Simulation summary

crystal, system, theory, remark, "shortest Cu–N separation, defect charge +2 [Å]"
gallium(III) nitride, Cu(i) center, r2SCAN, this charge state isn't settled, 1.96